ReW3S6Se2 (P3m1); PBE+D3(BJ); formation energy: -0.70 eV per atom
AlTiN2 (P4/mmm); r²SCAN; formation energy: -1.53 eV per atom